Calculated properties

r2SCAN ΔSCF on r2SCAN+rVV10 geometries predicts that a B atom (in BCl2; bonded to 2 Cl, and to O of the surface) of the adsorbed product of the step O-H* + BCl3 → O-BCl2* + HCl on hydroxylated alpha-phase Al2O3 (0001) with 15.3 × 10¹⁴ bridging OH groups per cm² (adsorption density 0.73 nm⁻²) (remark: not checked against measurements; the product may have lower forms; less sure, as electrons probably drifted into a level that the hole pulls down) has a core-level B 1s binding-energy shift (relative to B bonded to 3 Cl in gaseous BCl3) of -2.42 eV and a final-state (screening) part of the B 1s shift (relative to B bonded to 3 Cl in gaseous BCl3) of -0.77 eV.

r2SCAN-D4//PBE0-D3(BJ) gives the gas-phase reaction SnH2(thf) → SnH2 + THF (thf: tetrahydrofuran) (remark: not checked against measurements) a bond dissociation enthalpy at 298 K of 74.5 kJ/mol.

r2SCAN ΔSCF predicts that an In atom (neighbours O at 2.12, 2.13, 2.14, 2.22 and 2.37 Å; nearest metal Zn at 3.27 Å) in amorphous In-Ga-Zn oxide (In:Ga:Zn = 1:1:4) (defect-free, quenched sample 3) (remark: not checked against measurements; a learned potential made the glass) has a core-level In 3d binding-energy shift (relative to its element's mean in the defect-free film) of 0.29 eV.

PBEsol on r2SCAN+rVV10 geometries predicts that a rutile TiO2 supercell (8 formula units) with 1 Ge substituting for Ti ((110) film, 0% biaxial strain, space group C2/m, ideal rutile axes with a ≤ b) (remark: this method missed its lab check; for one orientation of the dopants) has an optical permittivity along a of 6.88, an optical permittivity along b of 6.88 and an optical permittivity along c of 8.20.